Relaxed structures from a DFT study of As on P's site at the In core of the 30° Shockley partial in InP (F-43m)

They can include metastable forms and reference structures, such as a clean host or a free molecule. Learned potentials proposed many of the starting structures, and made any amorphous part.

The defect in the dipole's cell (AsIn288P287), relaxed in r2SCAN:
576
Lattice="22.3452 -20.4671 0.9988 21.172 20.4671 -0.9253 0 0 16.707" pbc="T T T"
P 13.006 9.789 -0.405
In 27.549 7.217 -0.254
P 27.513 9.774 -0.256
In 15.435 10.629 -0.275
In 29.907 10.643 -0.34
P 17.895 6.387 -0.227
P 25.142 6.373 -0.195
In 20.314 7.227 -0.191
P 20.284 9.782 -0.206
In 22.698 10.628 -0.202
P 15.467 13.189 -0.25
P 22.699 13.185 -0.162
In 17.89 14.042 -0.171
In 25.105 14.035 -0.197
In 25.218 3.817 -0.134
P 17.965 16.6 -0.077
P 25.131 16.591 -0.113
In 20.388 17.471 -0.055
In 15.859 0.442 0.034
In 22.938 0.413 0.023
P 13.522 -0.48 0.139
In 27.997 -2.98 0.235
In 13.548 -3.035 0.294
P 30.522 -7.236 0.392
P 32.961 -3.761 0.367
In 11.176 -6.568 0.485
In 32.941 -6.336 0.483
P 11.226 -4.052 0.495
P 8.736 -7.282 0.622
In 6.346 -3.005 0.74
In 35.41 -2.99 0.835
P 6.396 -0.442 0.875
In 4.062 0.47 0.996
P 42.964 -0.438 1.102
In 40.569 0.428 1.172
P 4.409 3.005 1.247
As 35.594 -0.391 1.257
In 6.86 3.834 1.307
P 6.922 6.39 1.422
In 35.927 3.879 1.521
P 9.977 -0.638 1.633
P 35.97 6.434 1.559
In 9.36 7.206 1.618
P 11.893 2.922 1.718
P 33.513 3.148 1.699
In 31.145 7.288 1.704
P 31.129 9.834 1.732
In 11.795 10.671 1.665
In 14.303 3.827 1.844
P 14.245 6.383 1.764
P 28.762 6.385 1.829
P 16.655 9.785 1.824
In 26.311 10.626 1.84
In 28.826 3.824 1.891
P 21.524 6.376 1.904
In 16.67 7.228 1.851
In 23.936 7.222 1.894
P 23.903 9.779 1.883
In 19.074 10.633 1.881
P 19.092 13.191 1.92
P 26.305 13.182 1.876
In 21.506 14.045 1.936
P 31.234 -0.458 1.987
P 19.183 2.975 1.953
P 26.427 2.969 1.958
In 21.596 3.821 1.969
P 21.567 16.603 2.029
In 23.977 17.469 2.002
P 24.173 -0.442 2.109
In 12.245 0.411 2.143
In 19.346 0.426 2.133
In 26.574 0.414 2.071
P 16.945 -0.427 2.184
P 19.53 -17.479 2.299
In 21.937 -16.618 2.252
P 22.007 -14.06 2.336
In 24.422 -13.21 2.342
In 21.994 -6.392 2.339
P 21.927 -3.837 2.262
In 17.101 -2.98 2.299
In 24.341 -2.993 2.27
In 17.199 -13.192 2.399
P 24.445 -10.651 2.373
P 17.201 -10.637 2.427
In 19.609 -9.793 2.376
In 26.865 -9.807 2.417
P 19.583 -7.237 2.358
P 26.855 -7.248 2.385
In 14.751 -6.404 2.448
P 14.708 -3.847 2.409
P 29.231 -3.84 2.357
In 31.653 -2.952 2.395
In 33.449 0.692 2.365
In 29.276 -6.396 2.461
In 9.963 -3.103 2.478
P 31.727 -10.686 2.562
In 12.374 -9.819 2.568
P 12.356 -7.269 2.61
P 34.163 -7.222 2.6
In 7.532 -6.435 2.718
In 36.601 -6.41 2.832
P 7.56 -3.884 2.778
In 7.827 0.431 2.805
P 36.66 -3.853 2.921
In 39.103 -3.007 3.017
P 2.978 -0.439 3.103
P 39.378 -0.459 3.244
In 0.589 0.436 3.163
In 36.993 0.391 3.379
P 8.137 2.931 3.378
P 37.103 2.972 3.581
In 10.594 3.726 3.746
P 10.585 6.31 3.729
In 34.774 7.269 3.664
In 32.375 3.999 3.819
P 32.342 6.526 3.801
In 13.002 7.214 3.834
P 13.006 9.786 3.773
In 29.924 10.658 3.832
In 27.556 7.236 3.918
P 27.524 9.792 3.919
In 15.433 10.633 3.904
P 15.458 13.194 3.932
P 15.526 2.971 3.97
P 30.034 2.968 3.969
In 17.954 3.817 4.027
In 25.217 3.822 4.039
P 17.888 6.374 3.951
P 25.151 6.378 3.979
In 20.308 7.222 3.987
P 20.287 9.78 3.97
In 22.701 10.633 3.975
P 22.715 13.192 4.013
In 17.882 14.042 4.011
In 25.124 14.051 3.979
In 30.108 0.387 4.118
P 22.814 2.97 4.064
P 17.944 16.6 4.111
P 25.192 16.613 4.061
In 20.365 17.464 4.126
P 27.72 -0.453 4.203
P 20.58 -0.438 4.207
In 15.66 0.426 4.236
In 22.974 0.418 4.189
P 23.133 -17.473 4.338
In 25.553 -16.611 4.342
In 20.719 -2.989 4.346
In 18.322 -16.622 4.399
P 25.63 -14.054 4.435
In 20.798 -13.206 4.43
P 23.207 -7.243 4.436
In 18.377 -6.394 4.449
P 18.317 -3.84 4.38
P 25.562 -3.847 4.378
In 27.981 -2.995 4.419
P 13.221 -0.435 4.368
P 18.391 -14.06 4.475
In 28.054 -13.207 4.501
P 20.813 -10.647 4.463
P 28.092 -10.646 4.517
In 16.001 -9.798 4.527
In 23.227 -9.8 4.457
P 15.975 -7.246 4.519
In 25.626 -6.402 4.463
P 32.989 -3.728 4.543
In 13.475 -2.987 4.475
P 13.602 -10.654 4.623
In 30.519 -9.795 4.63
P 30.533 -7.222 4.568
In 11.113 -6.36 4.672
In 32.953 -6.312 4.658
P 11.058 -3.768 4.689
P 8.732 -7.255 4.797
In 6.434 -2.998 4.908
In 35.457 -2.967 5.015
P 6.742 -0.438 4.998
In 4.297 0.429 5.137
In 33.585 0.662 5.153
P 42.89 -0.444 5.294
In 40.502 0.428 5.374
P 4.448 2.983 5.413
P 35.832 -0.468 5.492
In 6.885 3.819 5.463
P 6.934 6.381 5.584
In 35.953 3.904 5.685
P 35.977 6.451 5.744
In 9.365 7.208 5.786
In 11.796 10.676 5.839
P 11.841 2.887 5.925
P 33.565 3.115 5.873
P 14.231 6.36 5.945
In 31.136 7.303 5.907
P 31.126 9.846 5.915
In 14.274 3.796 6.033
In 28.813 3.831 6.034
P 28.755 6.392 6.002
In 16.659 7.215 6.027
P 16.651 9.775 5.998
In 26.31 10.62 6.016
P 19.19 2.974 6.127
P 26.416 2.97 6.133
In 21.602 3.82 6.144
P 21.527 6.375 6.079
In 23.939 7.22 6.067
P 23.902 9.776 6.059
In 19.072 10.626 6.055
P 19.096 13.185 6.091
P 26.299 13.175 6.059
In 21.51 14.044 6.107
P 31.462 -0.382 6.189
P 21.576 16.602 6.193
In 23.985 17.478 6.158
P 16.967 -0.437 6.281
P 24.142 -0.446 6.304
In 19.362 0.425 6.268
In 26.531 0.416 6.277
In 21.925 -16.614 6.431
P 21.923 -3.839 6.449
P 19.516 -17.479 6.477
P 22.001 -14.056 6.514
In 24.415 -13.198 6.52
P 24.446 -10.641 6.548
P 19.581 -7.236 6.543
In 21.993 -6.394 6.521
P 14.709 -3.857 6.535
P 29.258 -3.815 6.53
In 17.101 -2.989 6.455
In 24.336 -2.996 6.452
In 17.208 -13.186 6.576
P 17.203 -10.632 6.613
In 19.611 -9.791 6.558
In 26.869 -9.796 6.597
P 26.866 -7.236 6.562
In 14.757 -6.412 6.606
In 29.29 -6.378 6.636
In 31.68 -2.906 6.571
In 12.102 0.403 6.563
P 31.73 -10.685 6.736
In 12.374 -9.825 6.703
P 12.359 -7.275 6.699
P 34.161 -7.217 6.776
In 7.526 -6.451 6.907
In 9.926 -3.102 6.918
In 36.596 -6.401 7.016
P 7.527 -3.903 6.999
P 36.647 -3.843 7.122
In 39.086 -2.992 7.206
P 3.012 -0.427 7.191
In 7.684 0.449 7.232
In 0.616 0.437 7.279
P 39.311 -0.44 7.46
In 36.918 0.455 7.606
P 8.092 2.968 7.58
P 9.933 -0.629 7.743
P 37.102 3.01 7.764
In 34.759 7.285 7.843
In 10.562 3.746 7.942
P 10.576 6.325 7.907
P 13.007 9.791 7.947
In 32.363 3.909 7.962
P 32.35 6.463 7.966
In 12.998 7.219 8.01
In 29.906 10.644 8.015
P 15.555 2.975 8.142
P 29.997 3.002 8.133
P 17.896 6.386 8.126
In 27.548 7.218 8.1
P 20.285 9.782 8.147
P 27.512 9.775 8.098
In 15.436 10.631 8.078
P 15.468 13.192 8.102
In 30.173 0.454 8.218
P 22.81 2.967 8.245
In 17.969 3.835 8.197
In 25.217 3.818 8.22
P 25.142 6.373 8.159
In 20.315 7.226 8.162
In 22.699 10.628 8.151
P 22.7 13.184 8.191
In 17.892 14.043 8.181
In 25.105 14.035 8.156
P 25.131 16.591 8.24
P 27.78 -0.435 8.347
P 17.967 16.6 8.274
In 20.39 17.47 8.297
P 20.532 -0.433 8.394
In 15.859 0.442 8.387
In 22.937 0.413 8.379
P 23.142 -17.474 8.502
In 25.563 -16.613 8.5
In 20.701 -2.985 8.524
P 13.522 -0.479 8.492
In 18.332 -16.618 8.583
P 25.633 -14.056 8.6
In 20.8 -13.204 8.611
P 20.819 -10.646 8.641
In 23.232 -9.797 8.636
P 23.215 -7.24 8.612
In 18.362 -6.389 8.629
In 25.634 -6.394 8.638
P 18.293 -3.832 8.56
P 25.576 -3.838 8.553
In 13.548 -3.035 8.647
In 27.996 -2.979 8.589
P 18.394 -14.057 8.654
In 28.061 -13.22 8.668
P 28.092 -10.655 8.691
In 15.984 -9.793 8.706
P 15.954 -7.236 8.701
P 30.529 -7.227 8.745
P 32.976 -3.741 8.722
P 13.573 -10.625 8.802
In 30.518 -9.8 8.805
In 11.176 -6.568 8.839
In 32.95 -6.32 8.837
P 11.226 -4.052 8.849
P 8.736 -7.281 8.976
In 6.347 -3.005 9.093
In 35.417 -2.926 9.198
P 6.398 -0.441 9.228
In 4.065 0.47 9.349
P 42.967 -0.439 9.453
In 40.572 0.425 9.518
P 35.615 -0.394 9.629
P 4.41 3.005 9.601
In 6.861 3.835 9.66
P 6.923 6.392 9.775
In 35.927 3.888 9.874
P 35.969 6.44 9.913
P 9.977 -0.638 9.986
P 33.522 3.129 10.048
In 9.361 7.208 9.971
In 11.796 10.674 10.018
P 11.893 2.923 10.071
P 14.245 6.383 10.116
In 31.144 7.288 10.061
P 31.129 9.835 10.087
In 14.303 3.827 10.197
In 28.825 3.825 10.245
P 28.761 6.386 10.183
In 16.671 7.227 10.204
In 23.936 7.223 10.248
P 16.656 9.784 10.175
P 23.903 9.779 10.237
In 19.075 10.632 10.234
In 26.311 10.626 10.194
P 26.305 13.183 10.23
P 31.262 -0.453 10.336
P 19.183 2.975 10.307
P 26.426 2.969 10.313
In 21.596 3.821 10.322
P 21.524 6.376 10.258
P 19.093 13.19 10.272
In 21.507 14.044 10.289
In 26.574 0.415 10.428
P 21.568 16.602 10.382
In 23.978 17.468 10.355
P 16.944 -0.427 10.538
P 24.173 -0.442 10.464
In 12.245 0.412 10.496
In 19.345 0.426 10.487
In 21.939 -16.618 10.604
P 21.927 -3.837 10.616
In 24.341 -2.993 10.624
P 19.533 -17.482 10.652
P 22.007 -14.06 10.69
In 24.422 -13.209 10.695
P 24.445 -10.651 10.726
In 19.61 -9.793 10.73
P 19.583 -7.237 10.712
P 26.856 -7.247 10.739
In 21.995 -6.392 10.693
P 29.232 -3.838 10.71
In 17.101 -2.98 10.653
In 31.653 -2.951 10.747
In 33.507 0.662 10.689
In 17.2 -13.192 10.752
P 17.201 -10.637 10.781
In 26.866 -9.806 10.771
In 14.751 -6.404 10.802
In 29.278 -6.395 10.814
P 14.707 -3.847 10.762
In 9.963 -3.103 10.832
P 31.728 -10.684 10.915
In 12.373 -9.817 10.922
P 12.355 -7.267 10.964
P 34.164 -7.218 10.953
In 7.532 -6.435 11.072
P 7.559 -3.883 11.131
In 36.6 -6.4 11.178
In 7.828 0.431 11.159
P 36.662 -3.841 11.266
In 39.108 -3.007 11.369
P 2.981 -0.439 11.455
In 0.593 0.436 11.513
P 39.375 -0.458 11.587
In 36.983 0.374 11.688
P 8.136 2.931 11.732
P 37.101 2.959 11.924
In 34.772 7.271 12.018
In 10.593 3.726 12.099
P 10.585 6.31 12.082
P 13.007 9.786 12.125
In 32.38 3.986 12.165
P 32.343 6.515 12.151
In 13.002 7.213 12.187
In 29.924 10.659 12.187
P 15.526 2.971 12.323
P 30.036 2.967 12.32
P 17.888 6.374 12.305
P 25.15 6.379 12.333
In 20.308 7.222 12.341
In 27.555 7.236 12.272
P 20.286 9.78 12.323
P 27.523 9.793 12.273
In 15.433 10.632 12.253
In 22.7 10.633 12.329
P 15.459 13.193 12.276
In 25.124 14.051 12.333
P 22.814 2.97 12.418
In 17.953 3.817 12.38
In 25.217 3.822 12.392
P 22.715 13.193 12.367
In 17.882 14.041 12.362
P 25.191 16.613 12.415
In 22.973 0.419 12.542
In 30.123 0.386 12.465
P 17.946 16.598 12.464
In 20.366 17.463 12.479
P 27.732 -0.452 12.553
P 20.58 -0.438 12.561
In 15.659 0.426 12.589
P 23.134 -17.473 12.69
In 18.319 -16.628 12.749
In 25.554 -16.61 12.695
P 18.317 -3.84 12.733
P 25.562 -3.847 12.731
In 20.719 -2.989 12.7
P 13.22 -0.435 12.722
P 18.389 -14.064 12.827
P 25.63 -14.054 12.788
In 20.797 -13.208 12.784
P 20.812 -10.648 12.816
In 23.227 -9.8 12.811
P 23.207 -7.243 12.789
In 18.377 -6.394 12.803
In 25.627 -6.402 12.816
In 13.475 -2.986 12.829
In 27.982 -2.994 12.773
In 28.054 -13.207 12.855
P 28.092 -10.646 12.871
In 16.001 -9.798 12.88
P 15.974 -7.246 12.873
P 30.534 -7.222 12.921
P 32.992 -3.73 12.895
P 13.601 -10.652 12.976
In 30.52 -9.795 12.983
In 11.113 -6.359 13.026
In 32.954 -6.314 13.012
P 11.057 -3.767 13.043
P 8.731 -7.255 13.151
In 6.434 -2.998 13.262
In 35.46 -2.973 13.366
P 6.741 -0.439 13.352
In 4.295 0.429 13.491
In 33.598 0.654 13.487
P 42.894 -0.444 13.642
In 40.507 0.429 13.716
P 35.848 -0.473 13.815
P 4.447 2.983 13.767
In 6.885 3.818 13.817
P 6.934 6.379 13.938
In 35.954 3.902 14.027
P 35.977 6.45 14.093
In 9.365 7.206 14.139
P 33.568 3.105 14.222
In 11.795 10.672 14.192
P 11.841 2.887 14.279
P 14.23 6.36 14.299
In 31.138 7.299 14.256
P 16.649 9.776 14.35
P 31.126 9.843 14.267
In 14.273 3.796 14.386
In 28.813 3.831 14.385
P 21.526 6.376 14.433
P 28.756 6.391 14.355
In 16.658 7.216 14.38
In 23.938 7.22 14.421
P 23.902 9.776 14.413
In 19.071 10.626 14.409
In 26.31 10.62 14.371
P 19.094 13.185 14.445
P 26.298 13.175 14.413
P 31.474 -0.383 14.539
P 19.19 2.975 14.481
P 26.416 2.969 14.485
In 21.602 3.821 14.498
In 21.509 14.044 14.461
P 21.574 16.603 14.548
In 23.983 17.478 14.512
P 16.967 -0.437 14.634
In 19.361 0.425 14.622
In 26.535 0.415 14.626
P 24.145 -0.446 14.655
P 19.517 -17.479 14.827
In 21.925 -16.614 14.783
P 21.924 -3.839 14.803
In 17.101 -2.988 14.808
In 24.337 -2.996 14.806
P 22.002 -14.056 14.867
In 17.208 -13.187 14.928
In 24.415 -13.199 14.873
P 24.446 -10.641 14.902
In 19.611 -9.791 14.911
P 19.581 -7.236 14.896
P 26.865 -7.237 14.915
In 21.993 -6.394 14.874
P 14.709 -3.857 14.888
P 29.258 -3.816 14.883
In 31.681 -2.91 14.921
In 12.103 0.403 14.918
P 17.203 -10.633 14.965
In 26.868 -9.797 14.95
In 14.757 -6.412 14.959
In 29.289 -6.379 14.989
P 31.728 -10.687 15.089
In 12.374 -9.825 15.057
P 12.359 -7.276 15.053
P 34.16 -7.223 15.129
In 7.526 -6.45 15.261
In 9.926 -3.101 15.272
In 36.598 -6.415 15.364
P 7.527 -3.903 15.353
P 36.653 -3.861 15.465
P 3.008 -0.427 15.545
In 39.087 -2.996 15.558
In 0.612 0.437 15.633
In 7.683 0.448 15.585
P 39.335 -0.445 15.806
In 36.958 0.474 15.903
P 8.091 2.967 15.934
P 9.933 -0.628 16.097
P 37.108 3.023 16.108
In 34.761 7.281 16.196
In 10.562 3.746 16.296
In 32.363 3.907 16.309
P 10.575 6.324 16.261
P 32.351 6.461 16.316
In 12.997 7.218 16.364
P 15.555 2.976 16.496
P 29.998 3.001 16.484
In 30.174 0.453 16.563
P 22.811 2.967 16.598
In 17.968 3.836 16.551
P 20.533 -0.433 16.746
P 27.78 -0.435 16.696
P 23.139 -17.474 16.856
In 18.337 -16.609 16.934
In 25.561 -16.614 16.854
P 18.293 -3.833 16.913
P 25.576 -3.838 16.906
In 20.701 -2.985 16.877
P 18.397 -14.051 17.007
P 25.632 -14.058 16.954
In 20.803 -13.201 16.964
In 28.06 -13.223 17.021
P 28.089 -10.659 17.045
P 20.82 -10.644 16.994
In 23.233 -9.796 16.99
P 23.215 -7.239 16.966
In 18.362 -6.389 16.982
In 25.634 -6.394 16.991
In 15.984 -9.794 17.059
P 15.954 -7.237 17.054
P 13.574 -10.628 17.155
In 30.515 -9.807 17.158
